compound  symmetry  case  functional  remark  result
amorphous In-Ga-O with In:Ga = 3:1  -  O atom (bonded to 4 In; 2.52 Å from the defect) at an O vacancy with one H 2.3 Å away (charge -1; as H on metal; the missing O was bonded to 4 In; the metals nearest to the vacant site are Ga at 1.6 Å, In at 2.2 Å, In at 2.3 Å, In at 2.6 Å and In at 3.7 Å)  HSE06 on r²SCAN geometries  such values missed their lab check; a learned potential made the glass; it may ionize in a larger cell; metals trap two of the electrons, and in HSE06 such forms are almost never as stable as charge +1  electric quadrupole coupling constant C_Q of the O-17 nucleus 3.09 MHz
Ni(CO)₄ at Ni-terminated Ni₂Si(100) (δ phase, b < a < c axis convention) precovered by 4.8 I per nm²  -  1.05 nm² cell  rev-vdW-DF2  this method missed its lab check on clean surfaces; the layer rearranges into a higher form than its reference, and a lower one may exist; it may split as it lands  E_ad (negative = bound) -2.00 eV
amorphous Ga-Zn-O with Ga:Zn = 1:1  -  O atom (bonded to 2 Ga and 2 Zn; 3.12 Å from the defect) at an O vacancy with one H 4.0 Å away (charge -1; as H on metal; the missing O was bonded to 2 Ga and 2 Zn; the metals nearest to the vacant site are Ga at 1.3 Å, Zn at 1.8 Å, Zn at 2.1 Å, Zn at 3.2 Å and Zn at 3.4 Å)  LAK on r²SCAN geometries  such values missed their lab check; a learned potential made the glass; metals trap two of the electrons  electric quadrupole coupling constant C_Q of the O-17 nucleus -1.83 MHz
substitutional Ni on the W site next to Se vacancy in freestanding 2H-WSe₂ monolayer  -  -  HSE06  a hybrid suits the metal reservoir poorly; not checked against measurements  formation energy when neutral (from fcc Ni, bcc W and solid Se) 4.94 eV
polar orthorhombic (Pca21) ZrO2 with La on 12.5% of the cation sites and compensating vacancies on 3.12% of the O sites  -  clamped to the polar phase's (111) plane at 0% biaxial strain, in its own lowest orientation, one quasi-random Zr28La4O62 cell  r²SCAN+rVV10  the best-oriented polar phase is strongly distorted  ECN of La 7.3; mean bond length around La 2.430 angstrom; ECN of Zr 6.5; mean bond length around Zr 2.146 angstrom; ECN of O 3.3; mean bond length around O 2.162 angstrom
rutile GeO2  P42/mnm  Tc on Ge's site, charge +2, spin 1/2, about D2h symmetry, nucleus: O with 1 Tc at 1.88 Å and 2 Ge at 1.92 to 1.99 Å, 1.88 Å from the atom with the most spin, mean of 4 alike  r²SCAN on HSE06 geometries  in a test radical the isotropic part was over 25% off the all-electron value  isotropic part of the ¹⁷O hyperfine tensor -1.80 MHz; ¹⁷O anisotropic hfi parameter (A∥ − a)/2 -6.01 MHz
SiO₂(101) (α-cristobalite, OSiMe3: 2.4 nm⁻², OH: 2.4 nm⁻²)  -  surface O atom (bonded to H and Si, and to Mo of the adsorbate; 3.4 Å below the adsorbate-free surface's top heavy atom) beside intact adsorbed MoCl5, coverage 0.61 per nm²  HSE06 ΔSCF on r²SCAN+rVV10 geometries  its lab check passed, but had no case like this; one of several forms of this termination  O 1s binding energy (referenced to the vacuum level of the adsorbate-free surface, calibrated to one measured line) 538.67 eV; O 1s binding energy shift relative to the substrate peak 1.45 eV
sublimation 1/2 Zr2(hmds)2(NMe2)4Cl2(s) → ZrC10ClH30N3Si2(g)  -  molecular crystal, space group C2/c, 2 formula units per primitive cell  r²SCAN+rVV10//rev-vdW-DF2  the same calculation in rev-vdW-DF2 missed its lab check on differences between like compounds  magnitude of the static lattice energy (vibrations neglected) 129.5 kJ/mol; enthalpy of sublimation at 298 K, estimated as the static sublimation energy minus 2RT 124.5 kJ/mol
4H-SiC  P63mc  Si on C's site next to Si on C's site, 4H polytype, charge +1, spin 1/2, on the hexagonal site of C and the hexagonal site of C, about Cs symmetry, nucleus: Si with 4 C at 1.86 to 1.89 Å, 3.75 Å from the atom with the most spin, mean of 2 alike  DD-PBE0 on HSE06 geometries  the isotropic part lacks core polarization  A_iso(²⁹Si) -2.88 MHz; ²⁹Si anisotropic hyperfine parameter b (with A∥ = a + 2b) -0.73 MHz
H₃O⁺-mediated hydrolytic rupture of the Ti–N bond of the oxidized titanium nitride surface model TiF₃-NHTi(OH)₃ in aqueous acid  -  3 further explicit waters, etchant at 1 mol/L, hydrolysis  LC-ωPBE-D3(BJ)/SMD//B3LYP-D4  this method missed its lab check; the change with temperature is unreliable; the metal has fewer neighbors than in many solids, so may react far more easily than its film; the metal may hold too few waters; ωB97M-V's barriers on metals are below measured ones; forms with a further bridge, which can be much lower, were left out  log10 of the pseudo-first-order Eyring rate constant per bond in s⁻¹ at 80 °C and 1 mol/L etchant 5.9; log10 of the pseudo-first-order Eyring rate constant per bond in s⁻¹ at 160 °C and 1 mol/L etchant 7.2
SF6 adsorbed on Si0.5Ge0.5(100), with OH on each dimer's Si and H on its Ge, on alternate sides of the row  -  coverage 0.82 per nm², intact  r²SCAN+rVV10  not checked against measurements; one random arrangement of the alloy; at best metastable, as a reacted form is lower in r2SCAN+rVV10  energy of adsorption, negative when adsorption is favorable -0.27 eV
IrO2  P42/mnm  interstitial C, another low site, C takes a site of O and pushes that atom out, C next to 1 O, host O displaced off the lattice sites, 0.46 Å from the nearest ideal O site  RPBE on rescaled r²SCAN geometries  not checked against measurements  ΔE vs. r2SCAN ground-state site (C coordinated by 1 O, off-site host O), excl. ZPE 0.27 eV
the reaction Hf(NH2)CpCl3* → Hf(HCl)Cp(NH)Cl2* on Hf/N-terminated HfN(100)  -  -  harmonic transition-state theory on r²SCAN+rVV10//rev-vdW-DF2  the same calculation in rev-vdW-DF2 missed its lab check on barriers; an adsorbate's ring lies on the surface, and has nearly left its metal; the path's real top is probably higher; probably too high; only an estimate, as no saddle converged  log10 of the reverse rate constant in s⁻¹ at 300 °C 4.0
Si-C bond breaking by acid hydrolysis (H₃O⁺, aqueous) in the Si(OH)₃-CH₃ cluster model of a low-dielectric-constant organosilicate  -  2 further explicit waters, etchant at 1 mol/L, dissociative path  ωB97M-V/C-PCM//B3LYP-D4  this method missed its lab check; in ωB97M-V/SMD it lies below a neighboring minimum, so is no barrier from that side; probably too high, as the hydronium must stay beside the bond  ΔG of TS2 vs. separated reactants (H transfer, 25 °C) 124.6 kJ/mol
monoclinic (P21/c) Hf0.5Zr0.5O2 with Ag on 6.25% of the cation sites and compensating vacancies on 4.69% of the O sites  -  stress-free, one quasi-random Hf15Zr15Ag2O61 cell  r2SCAN  not checked against measurements  energy difference from the polar Pca2_1 phase, E − E(Pca2_1) -44.7 meV per formula unit
Sn(NMe2)4 adsorbed on bare TiN(111), ending in Ti  -  coverage 1.08 per nm², reacted: split into SnC6H16N3 (on Ti), C2H6N (on Ti) and 2 × H (on Ti), 1 Sn-N and 2 C-H bonds opened  vdW-DF2  the same calculation in r2SCAN+rVV10 missed its lab check  ΔE_ads, reactive, from the gas phase (exothermic < 0) -8.93 eV
N/Al(110) (single adatom)  -  -  PBEsol  the same calculation in r2SCAN+rVV10 missed its lab check on barriers  adatom migration barrier for hopping in the most favourable direction 0.673 eV
subsurface interstitial S under the Mo(111) surface  -  1.9 S atoms/nm², most stable site 2.15 to 4.3 Å deep  rev-vdW-DF2  metastable, as a structure with a displaced host atom lies over 1 eV lower  perpendicular height of sulfur measured from the outermost atoms of the clean surface -4.22 angstrom; nearest-neighbor S–Mo distance 2.16 angstrom; AIM atomic charge q_S -1.10 e
GaAlAs₂ in the P-4m2 structure with 6.25% substitution of Al by Be (6.8×10²⁰ cm⁻³)  -  ordered alloy, periodic array of neutral dopants, at the undoped r2SCAN lattice, no spin-orbit coupling  r2SCAN  not checked against measurements  dopant-induced VB edge shift (host-core reference) 0.074 eV; remaining spectral weight at the top of the valence band 99 %; beryllium character of the valence band edge 0.7 %; CBM energy of the doped crystal relative to the pristine CBM, after alignment at the host cores 0.040 eV; Bloch spectral weight of the CB edge 100 %; proportion of the CBM wavefunction residing on Be 0.3 %
cubic TiC  No. 225  bismuth diffusion by exchange with a vacancy, on C's site, paired with a vacancy of C, rich limits set by the pure elements or spontaneous vacancies, ignoring other compounds  PBEsol on r²SCAN geometries  the same calculation in r2SCAN missed its lab check; diffusion in real samples may be far faster  activation energy of diffusion with equilibrium vacancies, Ti-rich 2.99 eV; activation energy of diffusion with equilibrium vacancies, C-rich 3.66 eV
amorphous La2Hf2O7  -  reaction La-O + H2O → La-OH + H-O of one molecule with one La-O bond, at one 2.42 Å bond picked for a low transition state, with the attacked La bonded to 6 O, and the leaving O to 1 Hf and 2 La at angles of 104° and 131° to the bond  r²SCAN+rVV10  a learned potential made the glass; other bonds change too; the attacked bond doesn't fully break; the energy may include a settling of the glass  ΔZPE‡ relative to the separated gas molecule and glass host 0.00 eV; ΔE_ZPE for the reaction (starting from the free gas and the empty glass) 0.10 eV
BiSbTe3  P2/m  Pt on Sb's site, an ordered alloy, with the pure elements as reservoirs  rev-vdW-DF2 with HSE06 band edges  an unsure finite-size correction; not checked against measurements  ΔH_f (E_F = E_VBM + E_g/2) 0.46 eV; equilibrium charge state for a mid-gap Fermi level 1 e
gas-phase dissociation TiCl3(Me-amd)⁻ → TiCl2(Me-amd)⁻ + Cl  -  Me-amd: N,N'-dimethylacetamidinato  ωB97M-V//ωB97X-D3(BJ)  not checked against measurements; far from the other functionals  ΔE of dissociation at 0 K 4.67 eV
amorphous mixed oxide of indium, gallium and zinc in the atomic proportions 3:2:1  -  H atom (neighbours In at 1.85 Å (which has 5 O), In at 1.87 Å (4 O); nearest O at 2.34 and 2.46 Å) at interstitial H (charge -1; as H on metal; nearest metals In at 1.8 Å, In at 1.9 Å, In at 2.7 Å, In at 3.0 Å and Zn at 3.2 Å)  LAK on r²SCAN geometries  such values missed their lab check, which had only other elements; a learned potential made the glass; usually not the lowest form at this charge  NQCC C_Q for ²H 0.067 MHz; quadrupolar asymmetry 0.34